Simulation summary

[vdW-DF-cx] CrLi2Br5 (space group No. 8): net magnetic moment = 0.00 μB/atom
[optB86b-vdW] CoNb5Si2 (space group No. 115): formation energy = -0.34 eV/atom